DFT results

hexagonal BaHgPb (No. 194) / r2SCAN+rVV10 / computed energy band gap: 0.00 eV
K2Ga2As2O7 (P-3m1) / HSE06 hybrid DFT / computed energy band gap: 5.47 eV
alpha-OsP4 (No. 14) / HSE06 hybrid DFT / computed energy band gap: 1.27 eV [observed: band gap 0.4 eV (r, CdP4 type, powder, 300 to 500 K, thermal gap, twice the resistivity activation energy, resistivity vs temperature)]
orthorhombic ordered Cs0.5Rb0.5Br2.5Cl0.5 (No. 26), nonmagnetic calculation / r2SCAN+rVV10 / computed energy band gap: 2.40 eV
monoclinic Sr4Zr3(CN2)10 (No. 7) / HSE06 hybrid DFT / computed energy band gap: 3.40 eV
monoclinic AgMoO2(AsO4) (No. 14) / r2SCAN meta-GGA / computed energy band gap: 1.89 eV
NaZnAs (Pnma) / HSE06+D3 / computed energy band gap: 1.44 eV
tetragonal ZrOS (P4/nmm) / HSE06 hybrid DFT / computed energy band gap: 1.66 eV
RbBaScH6 (P-6) / DD-r2SCANH with spin-orbit coupling / computed energy band gap: 4.22 eV
MgGa2S4 (I-4) / HSE06 hybrid DFT / computed energy band gap: 3.91 eV
hexagonal CsScO2 (No. 194) / HSE06 hybrid DFT / computed energy band gap: 3.82 eV
NZP (NaZr2(PO4)3) / DD-r2SCANH with spin-orbit coupling / computed energy band gap: 8.41 eV
monoclinic PdPtP4 (No. 14) / HSE06 hybrid DFT / computed energy band gap: 0.77 eV
monoclinic LiYCu4Te4 (No. 10) / r2SCAN+rVV10 / computed energy band gap: 0.53 eV
CrB-type MnB / r2SCAN meta-GGA / computed energy band gap: 0.00 eV [observed: MnB (Pnma): band gap 0 eV (a metal, no gap)]
monoclinic Li2NiO3 (No. 12) / r2SCAN meta-GGA / computed energy band gap: 1.52 eV